Calculated properties

When In substituting for Ag in AgAlO2 in Pna21 (1 in 8) is calculated with r2SCAN meta-GGA, the unit-cell parameter a is 5.390 Å, the lattice parameter b is 7.021 Å, the unit cell dimension c is 5.461 Å, the average of the 4 shortest interatomic distances from the doping site is 2.461 Å and the lattice volume change on a per-atom basis is 1.447 %. When BaRuIrGe₂ (100) in I4̄m2, no. 119 (4.3 Å thick layer) is calculated with DFT (PBEsol), the surface energy is 1.5 J/m². When a neutral vacancy on the zinc sublattice (site 2 of 2) in Ag₁₂Zn₃Ga in P4/mmm, no. 123 (32-atom supercell, referenced to the pure elements) is calculated with DFT (PBEsol), the formation energy is 0.9 eV. When Mg₅Zn (101̄0) in R32, no. 155 (7.7 Å thick layer) is calculated with r2SCAN meta-GGA, the avg. NN distance r_NN is 2.845 Å, the film thickness measured between the outermost atomic centers is 6.665 Å and the shortest interatomic distance is 2.721 Å. We ran MACE-MPA-0 (machine-learned potential) on Sn2HgO2Cl2 in C2/m and found that its B_0 is 19 GPa. When the (010) surface of HfZrCu3 in Cmcm (12.6 Å film) is calculated with HSE06 hybrid DFT (remark: doubtful: it includes the strain energy of another functional's geometry), the surface energy is 1.9 J/m². We ran MACE-MPA-0 (machine-learned potential) on Y₄Ni₄Ga in C2/m, no. 12 and found that its heat of formation is -0.5 eV atom⁻¹. When nitrogen-site sulfur (site 4 of 5) in In₃Ga₃N₅As in Cm, no. 8 (site fraction 1/15) is calculated with r2SCAN+D4, the energy of substitution is -1.2 eV. When rubidium-site potassium in RbAuTe in P6₃/mmc, no. 194 (site fraction 1/8) is calculated with DFT-LDA, the computed HOMO-LUMO energy gap ΔE_HL is 0.000 eV. When the (112̄0) surface plane of SrTa₂O₆ (strontium metatantalate) in P3̄1m, no. 162 (10.6 Å thick layer) is calculated with r2SCAN+rVV10, the surface energy is 1.2 J/m². When Pt₂Ga₂Al in P3̄m1, no. 164 is calculated with DFT (PBEsol) (remark: without LO-TO splitting), the highest-frequency Γ mode without LO–TO splitting is 319 1/cm. When oxygen-site phosphorus (next to 1 Ni and 2 W) in wolframite nickel(II) tungstate (site fraction 1/16) is calculated with r2SCAN meta-GGA (remark: not the ground state), the total spin magnetic moment of the cell is 7 μB and the largest local magnetic moment (spin contribution) is 1.588 μB. We ran DFT (PBEsol) on a neutral F vacancy (site 3 of 3) in PdAg2F5 in P-1 (32-atom cell) and found that its computed HOMO-LUMO energy gap ΔE_HL is 0.279 eV. When LaPdAuGe₂ in P4/nmm, no. 129 is calculated with N12 (remark: doubtful: it includes the strain energy of another functional's geometry), the heat of formation is -0.8 eV atom⁻¹. When a neutral Al-on-Co antisite (next to 12 Co) in Co7Al in Fm-3m (32-atom cell) is calculated with HISS (remark: doubtful: the cells may be in different spin or electronic states, so their differences needn't come from the stated change), the DOS near E_F (about ±0.4 eV) is 0.200 states/eV per atom, the spin polarization near E_F is 16.93 %, the total spin magnetic moment of the cell is 44 μB and the largest local magnetic moment (spin contribution) is 1.847 μB. We ran vdW-DF2 on Cu₇GaSi₂ in I4/mmm, no. 139 and found that its DOS near E_F (about ±0.4 eV) is 0.306 states/eV per atom.